1. Ru(0001), with a quarter layer of O in hcp hollows (2×2), surface Ru atom (bonded to 9 Ru, and to Mo of the adsorbate; 1.2 Å below the adsorbate-free surface's top heavy atom) beside reacted Mo(C6H6)2 (split into C6H6Mo (on O and Ru) and C6H6 (with no bond to the surface)), coverage 0.99 per nm²: PBEsol ΔSCF on r2SCAN+rVV10 geometries (remark: its lab check passed, but had no case like this; other products may be lower) Ru 3d5/2 XPS peak position on a Fermi-referenced binding-energy scale calibrated with one measured line 279.68 eV, ruthenium 3d5/2 core-electron binding energy shift (ΔCEBE) from the same level in the substrate -0.32 eV